r²SCAN+SOC gives Cu2GeSTe2 [Imm2] (+0.75% shear strain between [100] and [010]) a DOS near EF (about ±0.2 eV) of 0.233 states/eV per atom.
r²SCAN predicts that MoReS3Se [P3m1] (remark: doubtful: the average over energy may be far from the value at the Fermi level itself, and can even change the other way) has a DOS near EF (about ±0.2 eV) of 0.384 states/eV per atom.
LDA predicts that VAl4 [Im-3m] (remark: doubtful) has a DOS near EF (about ±0.2 eV) of 1.215 states/eV per atom.
HSE predicts that Ba3BiO [Pm-3m] (+2% biaxial strain in the (111) plane) has a DOS near EF (about ±0.2 eV) of 0.497 states/eV per atom.